Relaxed structures from a DFT study of interstitial O at the threading edge (a-type) dislocation in GaN (P63mc)

They can include metastable forms and reference structures, such as a clean host or a free molecule. Learned potentials proposed many of the starting structures, and made any amorphous part.

The defect in the perfect supercell (Ga336N336O), relaxed in r2SCAN:
673
Lattice="17.5099 -19.2996 0 20.6935 19.2996 0 0 0 10.3674" pbc="T T T"
Ga 17.319 -17.456 0.049
Ga 1.501 -1.085 0.049
Ga 33.402 -0.924 0.001
Ga 31.798 1.841 0.001
Ga 34.931 1.84 0.009
Ga 3.471 2.004 0.044
Ga 33.416 4.602 -0.001
Ga 19.085 12.835 0.001
Ga 22.285 12.855 0
Ga 20.651 15.549 0.009
Ga 17.491 15.607 0.001
N 15.909 -14.7 1.947
N 19.099 -14.704 1.934
N 22.306 -14.69 1.935
N 14.323 -11.946 1.949
N 17.51 -11.948 1.946
N 20.698 -11.946 1.941
N 23.89 -11.937 1.943
N 9.55 -9.188 1.949
N 12.734 -9.19 1.948
N 15.918 -9.191 1.947
N 19.102 -9.191 1.945
N 22.288 -9.188 1.944
N 25.475 -9.184 1.946
N 7.959 -6.432 1.948
N 11.143 -6.433 1.947
N 14.327 -6.435 1.947
N 17.51 -6.435 1.946
N 20.693 -6.433 1.946
N 23.877 -6.432 1.946
N 27.062 -6.43 1.948
N 30.243 -6.433 1.95
N 6.367 -3.675 1.947
N 9.552 -3.676 1.946
N 12.736 -3.677 1.946
N 15.919 -3.678 1.946
N 19.101 -3.677 1.947
N 22.284 -3.676 1.947
N 25.466 -3.675 1.948
N 4.775 -0.921 1.934
N 7.964 -0.916 1.942
N 11.148 -0.919 1.944
N 14.33 -0.921 1.946
N 17.511 -0.92 1.947
N 20.693 -0.92 1.948
N 23.874 -0.918 1.949
N 3.194 1.844 1.929
N 6.391 1.848 1.935
N 9.568 1.842 1.942
N 12.745 1.839 1.945
N 15.924 1.837 1.947
N 19.104 1.837 1.948
N 22.284 1.838 1.949
N 25.463 1.84 1.95
N 7.976 4.604 1.94
N 11.155 4.599 1.944
N 14.334 4.595 1.946
N 17.514 4.594 1.948
N 20.694 4.594 1.949
N 23.875 4.596 1.95
N 15.921 7.349 1.948
N 19.103 7.349 1.95
N 9.561 7.358 1.944
N 12.741 7.354 1.946
N 11.147 10.112 1.947
N 14.328 10.108 1.949
N 27.06 10.111 1.949
N 25.469 12.865 1.95
N 23.876 15.615 1.948
N 17.465 -17.446 1.988
N 11.139 -11.945 1.95
N 28.649 -3.675 1.95
N 31.83 -3.678 1.953
N 1.583 -0.964 1.988
N 27.055 -0.918 1.95
N 30.235 -0.918 1.952
N 33.416 -0.92 1.956
N 36.597 -0.926 1.955
N 28.642 1.841 1.952
N 31.818 1.841 1.955
N 34.989 1.841 1.962
N 27.056 4.598 1.95
N 30.237 4.599 1.951
N 33.419 4.599 1.953
N 22.286 7.351 1.95
N 25.468 7.353 1.95
N 28.65 7.355 1.95
N 17.509 10.102 1.951
N 20.693 10.104 1.951
N 23.877 10.108 1.951
N 15.915 12.862 1.952
N 19.095 12.852 1.955
N 22.284 12.86 1.953
N 17.502 15.616 1.956
N 20.68 15.598 1.962
Ga 1.569 0.906 2.531
Ga 14.317 -15.621 2.594
Ga 17.502 -15.608 2.592
Ga 20.7 -15.594 2.569
Ga 12.731 -12.864 2.59
Ga 15.915 -12.864 2.587
Ga 19.104 -12.864 2.579
Ga 22.297 -12.852 2.582
Ga 11.141 -10.107 2.588
Ga 14.325 -10.108 2.587
Ga 17.51 -10.11 2.585
Ga 20.696 -10.107 2.582
Ga 23.883 -10.1 2.584
Ga 27.066 -10.104 2.585
Ga 9.551 -7.351 2.587
Ga 12.734 -7.352 2.586
Ga 15.918 -7.353 2.585
Ga 19.102 -7.353 2.585
Ga 22.285 -7.35 2.584
Ga 28.652 -7.35 2.587
Ga 25.47 -7.347 2.586
Ga 4.776 -4.598 2.588
Ga 7.96 -4.594 2.585
Ga 11.144 -4.595 2.585
Ga 14.328 -4.597 2.585
Ga 17.51 -4.597 2.585
Ga 20.693 -4.596 2.586
Ga 23.875 -4.594 2.586
Ga 27.058 -4.593 2.588
Ga 30.239 -4.596 2.59
Ga 3.193 -1.851 2.593
Ga 6.371 -1.837 2.58
Ga 9.555 -1.838 2.582
Ga 12.739 -1.84 2.584
Ga 15.92 -1.84 2.585
Ga 19.102 -1.84 2.586
Ga 22.283 -1.839 2.587
Ga 25.465 -1.838 2.588
Ga 28.646 -1.838 2.59
Ga 31.825 -1.84 2.592
Ga 35.005 -1.845 2.595
Ga 4.805 0.91 2.57
Ga 7.978 0.921 2.582
Ga 11.155 0.918 2.583
Ga 14.334 0.917 2.585
Ga 17.514 0.917 2.586
Ga 20.694 0.918 2.587
Ga 23.874 0.919 2.588
Ga 27.053 0.92 2.59
Ga 30.231 0.92 2.593
Ga 33.405 0.917 2.599
Ga 36.574 0.909 2.604
Ga 6.385 3.686 2.578
Ga 9.565 3.68 2.581
Ga 12.744 3.676 2.584
Ga 15.923 3.674 2.586
Ga 19.104 3.675 2.587
Ga 22.285 3.676 2.588
Ga 25.466 3.677 2.589
Ga 28.647 3.678 2.59
Ga 31.828 3.679 2.592
Ga 7.97 6.441 2.582
Ga 11.151 6.436 2.584
Ga 14.331 6.432 2.586
Ga 17.512 6.431 2.587
Ga 20.695 6.432 2.588
Ga 23.877 6.433 2.589
Ga 27.059 6.435 2.589
Ga 30.241 6.436 2.589
Ga 12.737 9.191 2.587
Ga 15.918 9.186 2.589
Ga 19.102 9.187 2.589
Ga 22.286 9.188 2.59
Ga 25.469 9.191 2.589
Ga 28.652 9.192 2.588
Ga 14.323 11.945 2.589
Ga 17.503 11.938 2.592
Ga 20.691 11.942 2.592
Ga 23.877 11.945 2.59
Ga 27.061 11.948 2.588
Ga 15.91 14.7 2.592
Ga 19.088 14.688 2.599
Ga 22.282 14.698 2.594
Ga 20.665 17.437 2.604
N 14.324 -15.622 4.547
N 17.511 -15.608 4.54
N 20.705 -15.595 4.505
N 12.733 -12.865 4.543
N 15.917 -12.865 4.541
N 19.105 -12.864 4.535
N 22.295 -12.854 4.533
N 11.142 -10.108 4.541
N 14.326 -10.109 4.54
N 17.511 -10.11 4.538
N 20.696 -10.106 4.535
N 23.882 -10.101 4.536
N 27.064 -10.105 4.537
N 9.551 -7.351 4.54
N 12.735 -7.352 4.539
N 15.918 -7.354 4.539
N 19.102 -7.352 4.538
N 28.652 -7.35 4.54
N 22.286 -7.35 4.537
N 25.47 -7.348 4.538
N 4.776 -4.595 4.542
N 7.96 -4.594 4.539
N 11.144 -4.595 4.538
N 14.328 -4.597 4.538
N 17.51 -4.597 4.538
N 20.693 -4.596 4.539
N 23.875 -4.594 4.539
N 27.058 -4.593 4.541
N 30.24 -4.595 4.543
N 3.197 -1.844 4.54
N 6.372 -1.836 4.535
N 9.556 -1.838 4.535
N 12.739 -1.84 4.537
N 15.921 -1.84 4.538
N 19.102 -1.84 4.539
N 22.284 -1.839 4.54
N 25.465 -1.838 4.541
N 28.647 -1.837 4.543
N 31.828 -1.839 4.545
N 35.011 -1.841 4.549
N 1.598 0.923 4.505
N 4.806 0.915 4.505
N 7.976 0.92 4.533
N 11.154 0.918 4.535
N 14.333 0.917 4.537
N 17.514 0.917 4.539
N 20.694 0.918 4.54
N 23.875 0.919 4.541
N 27.055 0.92 4.542
N 30.235 0.919 4.545
N 36.594 0.912 4.549
N 6.38 3.683 4.529
N 9.562 3.679 4.534
N 12.742 3.676 4.537
N 15.923 3.674 4.539
N 19.104 3.675 4.54
N 22.286 3.676 4.541
N 25.467 3.677 4.542
N 28.649 3.678 4.543
N 31.832 3.678 4.545
N 7.968 6.44 4.534
N 11.149 6.435 4.537
N 14.33 6.432 4.539
N 17.512 6.431 4.54
N 20.695 6.432 4.541
N 23.877 6.434 4.542
N 27.06 6.435 4.542
N 30.242 6.435 4.543
N 12.736 9.191 4.539
N 15.918 9.187 4.541
N 19.102 9.188 4.542
N 22.286 9.19 4.543
N 25.469 9.191 4.542
N 28.652 9.192 4.541
N 14.324 11.946 4.542
N 17.505 11.942 4.545
N 20.693 11.945 4.545
N 23.877 11.947 4.543
N 27.061 11.949 4.541
N 15.912 14.701 4.545
N 22.285 14.704 4.547
N 20.678 17.452 4.549
N 33.416 0.918 4.551
N 19.094 14.697 4.551
Ga 17.497 -17.455 5.139
Ga 1.591 -0.932 5.139
Ga 3.216 1.857 5.093
Ga 15.915 -14.702 5.186
Ga 19.108 -14.701 5.175
Ga 22.301 -14.692 5.165
Ga 11.141 -11.946 5.181
Ga 14.325 -11.947 5.18
Ga 17.511 -11.948 5.176
Ga 20.697 -11.944 5.173
Ga 23.888 -11.938 5.172
Ga 9.55 -9.189 5.179
Ga 12.734 -9.19 5.179
Ga 15.919 -9.191 5.178
Ga 19.102 -9.19 5.176
Ga 22.287 -9.187 5.175
Ga 25.474 -9.184 5.176
Ga 7.959 -6.432 5.178
Ga 11.143 -6.433 5.178
Ga 14.327 -6.435 5.177
Ga 17.51 -6.434 5.177
Ga 20.693 -6.433 5.177
Ga 23.877 -6.431 5.177
Ga 27.061 -6.43 5.178
Ga 30.243 -6.433 5.18
Ga 6.368 -3.674 5.177
Ga 9.553 -3.676 5.176
Ga 12.736 -3.677 5.176
Ga 15.919 -3.678 5.177
Ga 19.101 -3.677 5.177
Ga 22.284 -3.676 5.178
Ga 25.466 -3.675 5.179
Ga 28.649 -3.675 5.181
Ga 31.831 -3.677 5.183
Ga 4.782 -0.915 5.175
Ga 7.965 -0.918 5.173
Ga 11.148 -0.92 5.175
Ga 14.33 -0.921 5.176
Ga 17.512 -0.921 5.177
Ga 20.693 -0.92 5.178
Ga 23.874 -0.919 5.179
Ga 27.056 -0.918 5.181
Ga 30.238 -0.918 5.183
Ga 33.419 -0.921 5.187
Ga 36.602 -0.923 5.197
Ga 6.386 1.845 5.165
Ga 9.566 1.841 5.172
Ga 12.744 1.838 5.175
Ga 15.924 1.837 5.177
Ga 19.104 1.837 5.178
Ga 22.284 1.838 5.179
Ga 25.465 1.839 5.181
Ga 28.645 1.84 5.182
Ga 31.826 1.84 5.185
Ga 35.008 1.839 5.191
Ga 7.973 4.602 5.171
Ga 11.153 4.598 5.175
Ga 14.333 4.595 5.177
Ga 17.514 4.594 5.179
Ga 20.695 4.595 5.18
Ga 23.876 4.596 5.18
Ga 27.058 4.597 5.181
Ga 30.24 4.597 5.182
Ga 33.424 4.596 5.183
Ga 9.559 7.357 5.175
Ga 12.74 7.354 5.177
Ga 15.921 7.35 5.179
Ga 19.103 7.351 5.18
Ga 22.286 7.352 5.181
Ga 25.468 7.354 5.181
Ga 28.651 7.354 5.181
Ga 11.146 10.112 5.178
Ga 14.327 10.109 5.18
Ga 17.509 10.105 5.181
Ga 20.694 10.107 5.182
Ga 23.877 10.109 5.181
Ga 27.06 10.111 5.18
Ga 15.915 12.864 5.183
Ga 19.098 12.859 5.185
Ga 22.284 12.865 5.184
Ga 25.469 12.867 5.181
Ga 17.503 15.62 5.187
Ga 20.687 15.615 5.191
Ga 23.878 15.621 5.187
N 3.25 1.876 7.01
N 17.496 -17.454 7.097
N 15.919 -14.708 7.14
N 19.111 -14.709 7.131
N 22.309 -14.686 7.116
N 17.513 -11.951 7.13
N 11.141 -11.946 7.134
N 14.326 -11.949 7.133
N 20.698 -11.945 7.126
N 23.892 -11.935 7.123
N 9.55 -9.188 7.133
N 12.735 -9.191 7.132
N 15.919 -9.193 7.131
N 19.102 -9.191 7.129
N 22.288 -9.188 7.128
N 25.476 -9.183 7.128
N 7.959 -6.431 7.132
N 11.143 -6.434 7.131
N 14.327 -6.435 7.131
N 17.51 -6.435 7.13
N 20.693 -6.433 7.13
N 23.877 -6.431 7.13
N 27.062 -6.43 7.131
N 30.244 -6.433 7.133
N 6.367 -3.671 7.13
N 9.552 -3.676 7.129
N 12.736 -3.678 7.13
N 15.919 -3.678 7.13
N 19.101 -3.677 7.13
N 22.284 -3.676 7.131
N 25.466 -3.675 7.132
N 28.649 -3.675 7.133
N 31.831 -3.677 7.136
N 1.591 -0.933 7.097
N 4.777 -0.909 7.132
N 7.965 -0.917 7.126
N 11.148 -0.92 7.128
N 14.33 -0.921 7.129
N 17.511 -0.92 7.13
N 20.693 -0.92 7.131
N 23.874 -0.918 7.132
N 27.056 -0.918 7.134
N 30.237 -0.918 7.136
N 33.419 -0.92 7.139
N 36.606 -0.921 7.149
N 6.396 1.848 7.116
N 9.57 1.843 7.123
N 12.746 1.839 7.128
N 15.924 1.837 7.13
N 19.104 1.837 7.131
N 22.284 1.838 7.132
N 25.464 1.84 7.133
N 28.644 1.841 7.134
N 31.825 1.841 7.136
N 35.011 1.837 7.139
N 7.979 4.605 7.123
N 11.156 4.599 7.127
N 14.334 4.595 7.13
N 17.514 4.594 7.131
N 20.695 4.595 7.133
N 23.876 4.596 7.133
N 27.057 4.598 7.134
N 30.239 4.598 7.135
N 33.424 4.596 7.136
N 9.562 7.359 7.127
N 12.742 7.354 7.13
N 15.922 7.35 7.132
N 19.104 7.35 7.133
N 22.286 7.352 7.134
N 25.468 7.354 7.134
N 28.65 7.355 7.134
N 11.148 10.113 7.13
N 14.329 10.108 7.132
N 17.51 10.104 7.133
N 20.694 10.106 7.135
N 23.877 10.11 7.134
N 27.06 10.112 7.133
N 15.916 12.863 7.135
N 19.098 12.858 7.136
N 22.284 12.865 7.137
N 25.468 12.869 7.134
N 17.504 15.62 7.139
N 20.688 15.62 7.14
N 23.875 15.628 7.14
Ga 1.615 0.933 7.547
Ga 20.719 -15.621 7.744
Ga 4.791 0.94 7.744
Ga 14.321 -15.627 7.776
Ga 17.517 -15.633 7.769
Ga 12.733 -12.866 7.772
Ga 15.919 -12.868 7.77
Ga 19.108 -12.868 7.767
Ga 22.299 -12.851 7.758
Ga 11.142 -10.108 7.771
Ga 14.326 -10.11 7.77
Ga 17.512 -10.112 7.768
Ga 20.696 -10.107 7.766
Ga 23.884 -10.099 7.765
Ga 27.066 -10.104 7.768
Ga 9.55 -7.35 7.77
Ga 12.735 -7.353 7.77
Ga 15.919 -7.354 7.769
Ga 19.102 -7.353 7.768
Ga 22.286 -7.35 7.768
Ga 25.471 -7.347 7.769
Ga 28.653 -7.35 7.771
Ga 4.775 -4.592 7.771
Ga 7.959 -4.592 7.769
Ga 11.144 -4.596 7.769
Ga 14.328 -4.597 7.769
Ga 17.51 -4.597 7.769
Ga 20.693 -4.596 7.769
Ga 23.875 -4.594 7.77
Ga 27.058 -4.593 7.771
Ga 30.24 -4.595 7.773
Ga 3.179 -1.826 7.769
Ga 6.37 -1.832 7.767
Ga 9.556 -1.838 7.766
Ga 12.739 -1.84 7.768
Ga 15.921 -1.84 7.769
Ga 19.102 -1.84 7.769
Ga 22.284 -1.838 7.77
Ga 25.465 -1.837 7.771
Ga 28.646 -1.837 7.773
Ga 31.828 -1.839 7.776
Ga 35.01 -1.842 7.781
Ga 7.981 0.922 7.757
Ga 11.157 0.919 7.765
Ga 14.335 0.917 7.768
Ga 17.514 0.917 7.769
Ga 20.694 0.918 7.771
Ga 23.874 0.919 7.771
Ga 27.054 0.92 7.773
Ga 30.234 0.92 7.774
Ga 33.416 0.919 7.776
Ga 36.61 0.915 7.792
Ga 6.387 3.687 7.756
Ga 9.566 3.68 7.763
Ga 12.744 3.676 7.767
Ga 15.924 3.675 7.769
Ga 19.104 3.675 7.771
Ga 22.285 3.676 7.771
Ga 25.466 3.677 7.772
Ga 28.648 3.678 7.773
Ga 31.83 3.678 7.775
Ga 7.971 6.442 7.763
Ga 11.151 6.436 7.767
Ga 14.331 6.432 7.769
Ga 17.513 6.431 7.771
Ga 20.695 6.432 7.772
Ga 23.877 6.434 7.772
Ga 27.059 6.435 7.772
Ga 30.242 6.436 7.773
Ga 12.737 9.191 7.77
Ga 15.918 9.187 7.771
Ga 19.102 9.188 7.773
Ga 22.286 9.19 7.773
Ga 25.469 9.191 7.772
Ga 28.652 9.193 7.772
Ga 14.324 11.946 7.772
Ga 17.506 11.941 7.774
Ga 20.692 11.944 7.775
Ga 23.877 11.948 7.773
Ga 27.06 11.95 7.771
Ga 15.912 14.701 7.776
Ga 19.095 14.697 7.776
Ga 22.28 14.704 7.777
Ga 20.689 17.465 7.792
O 2.203 1.275 9.299
N 14.31 -15.62 9.731
N 17.508 -15.646 9.727
N 20.771 -15.526 9.707
N 12.73 -12.861 9.726
N 15.918 -12.867 9.723
N 19.104 -12.871 9.72
N 22.313 -12.815 9.71
N 11.141 -10.106 9.724
N 14.326 -10.11 9.724
N 17.511 -10.112 9.722
N 20.694 -10.104 9.72
N 23.887 -10.088 9.718
N 27.066 -10.102 9.721
N 12.735 -7.353 9.723
N 15.919 -7.354 9.722
N 19.101 -7.352 9.721
N 28.651 -7.35 9.723
N 9.55 -7.35 9.723
N 22.285 -7.348 9.721
N 25.471 -7.343 9.721
N 4.775 -4.593 9.724
N 7.958 -4.592 9.722
N 11.144 -4.596 9.722
N 14.328 -4.598 9.722
N 17.51 -4.597 9.722
N 20.692 -4.595 9.722
N 23.874 -4.593 9.723
N 27.056 -4.592 9.724
N 30.235 -4.598 9.726
N 34.98 -1.859 9.731
N 3.163 -1.827 9.728
N 6.366 -1.833 9.72
N 9.557 -1.84 9.72
N 12.74 -1.841 9.721
N 15.921 -1.841 9.722
N 19.102 -1.84 9.723
N 22.283 -1.839 9.723
N 25.463 -1.838 9.724
N 28.641 -1.839 9.726
N 31.815 -1.844 9.728
N 0.998 0.578 9.732
N 4.898 0.938 9.707
N 8.018 0.916 9.71
N 11.169 0.916 9.717
N 14.338 0.916 9.721
N 17.515 0.916 9.722
N 20.694 0.917 9.723
N 23.873 0.919 9.724
N 27.049 0.919 9.725
N 30.217 0.918 9.726
N 33.365 0.912 9.727
N 36.464 0.901 9.737
N 6.404 3.697 9.712
N 9.573 3.68 9.717
N 12.746 3.675 9.72
N 15.925 3.674 9.722
N 19.105 3.674 9.724
N 22.285 3.675 9.725
N 25.466 3.677 9.725
N 28.645 3.679 9.727
N 31.825 3.68 9.729
N 7.975 6.448 9.717
N 11.152 6.437 9.72
N 14.33 6.431 9.722
N 17.512 6.43 9.724
N 20.695 6.431 9.725
N 23.877 6.433 9.725
N 27.059 6.435 9.726
N 30.241 6.437 9.726
N 12.736 9.19 9.723
N 15.915 9.183 9.724
N 19.101 9.185 9.726
N 22.287 9.188 9.726
N 25.47 9.191 9.725
N 28.651 9.193 9.725
N 14.32 11.942 9.725
N 17.495 11.928 9.726
N 20.691 11.938 9.729
N 23.879 11.944 9.726
N 27.06 11.95 9.725
N 15.901 14.693 9.728
N 19.064 14.657 9.727
N 22.28 14.692 9.731
N 20.604 17.346 9.737
Ga 19.113 -14.717 10.349
Ga 22.349 -14.631 10.35
Ga 4.771 -0.902 10.35
Ga 15.91 -14.703 10.361
Ga 17.512 -11.951 10.36
Ga 11.139 -11.943 10.364
Ga 14.325 -11.947 10.363
Ga 20.697 -11.942 10.355
Ga 23.901 -11.917 10.357
Ga 9.55 -9.188 10.363
Ga 12.734 -9.19 10.362
Ga 15.919 -9.192 10.361
Ga 19.101 -9.189 10.359
Ga 22.287 -9.185 10.358
Ga 25.478 -9.177 10.36
Ga 7.958 -6.431 10.362
Ga 11.143 -6.434 10.361
Ga 14.327 -6.435 10.361
Ga 17.51 -6.434 10.361
Ga 20.693 -6.432 10.36
Ga 23.877 -6.43 10.361
Ga 27.062 -6.428 10.362
Ga 30.242 -6.434 10.364
Ga 6.367 -3.672 10.36
Ga 9.553 -3.677 10.36
Ga 12.737 -3.678 10.36
Ga 15.919 -3.678 10.361
Ga 19.101 -3.677 10.361
Ga 22.283 -3.676 10.362
Ga 25.465 -3.675 10.363
Ga 28.647 -3.675 10.364
Ga 31.825 -3.68 10.366
Ga 7.967 -0.919 10.355
Ga 11.15 -0.921 10.358
Ga 14.331 -0.921 10.36
Ga 17.512 -0.921 10.361
Ga 20.693 -0.92 10.362
Ga 23.873 -0.919 10.363
Ga 27.053 -0.918 10.364
Ga 30.23 -0.919 10.366
Ga 36.57 -0.941 10.365
Ga 9.59 1.843 10.357
Ga 12.752 1.838 10.359
Ga 15.926 1.836 10.361
Ga 19.104 1.837 10.362
Ga 22.283 1.838 10.363
Ga 25.461 1.839 10.364
Ga 28.635 1.841 10.366
Ga 6.464 1.856 10.35
Ga 7.991 4.612 10.355
Ga 11.16 4.6 10.358
Ga 14.335 4.594 10.361
Ga 17.514 4.593 10.362
Ga 20.695 4.594 10.363
Ga 23.875 4.596 10.364
Ga 27.056 4.598 10.365
Ga 30.235 4.6 10.366
Ga 15.921 7.347 10.363
Ga 19.104 7.348 10.364
Ga 9.565 7.362 10.359
Ga 12.742 7.354 10.361
Ga 22.286 7.351 10.364
Ga 25.468 7.353 10.364
Ga 28.65 7.356 10.364
Ga 11.147 10.113 10.361
Ga 14.327 10.106 10.363
Ga 17.505 10.096 10.365
Ga 20.694 10.102 10.365
Ga 23.878 10.107 10.365
Ga 27.06 10.111 10.364
Ga 15.911 12.858 10.366
Ga 25.468 12.867 10.364
Ga 23.874 15.617 10.362
